RPBE ΔSCF on r2SCAN+rVV10 geometries gives a surface N atom (bonded to 5 Ti, and to Ta of the adsorbate; 0.1 Å above the adsorbate-free surface's top heavy atom) beside intact adsorbed TaCl5 on bare TiN(100) (coverage 0.86 per nm²) (remark: its lab check passed, but had no case like this) a N 1s BE (vs. EF, one-point calibration to experiment) of 397.79 eV and a N 1s BE shift from the substrate signal of 0.58 eV.